{"formula": "InGaZnO4 (amorphous, low density, 5.24 g/cm³)", "case": "In atom (bonded to 5 O; 2.60 Å from the defect) at interstitial H (charge -1; as a hydroxyl; nearest metals Ga at 2.5 Å, In at 2.6 Å, In at 2.9 Å, Ga at 2.9 Å and In at 3.0 Å)", "xc": "LAK on r2SCAN geometries", "remark": "such values missed their lab check, which had only other elements; a learned potential made the glass; metals trap two of the electrons, and in HSE06 such forms are almost never as stable as charge +1; includes a lasting rearrangement of the glass", "quadrupole coupling C_Q of ¹¹⁵In [MHz]": -200}
{"formula": "amorphous SiO2 with 4.1 OH per nm²", "case": "band of the symmetric Si-O stretch of OH bonded to Si (mixed with the Si-O stretch of OH bonded to Si; motion of the slab's own bonds; one mode per cell), 1.5 nm² cell", "xc": "HSE06-D3(BJ)", "remark": "one small patch, and a learned potential made the glass", "mean length of the stretching bonds [Å]": 1.619}